DFT results

When W₃MoNb₁₂ (space group I4/mmm, #139) is calculated with DFT (r2SCAN), the mean density of states in a window of roughly ±0.4 eV centred on EF is 1.079 states/eV per atom and the mixing energy relative to Nb₃Mo and Nb₃W in the P4/mmm structure is -0.382 meV/atom.
We ran DFT (LDA) on Cu substituting for Pd in MgPdNiIn (space group F-43m) (12.5% Cu) and found that its mean density of states in a window of roughly ±0.4 eV centred on EF is 0.489 states/eV per atom.
We ran HSE12s on Ru₄WTi₃ (112̄0) (space group R3̄m, #166) (slab thickness = 10.8 Å) and found that its workfunction is 4.70 eV.
When a v_F[0] center (site 5 of 6) in Rh₂BaF₁₂ (space group P1̄, #2) (supercell size: 30 atoms, reference: pure elements) is calculated with SevenNet-0+D3(BJ) (machine-learned potential), the defect formation enthalpy ΔHf is 1.75 eV.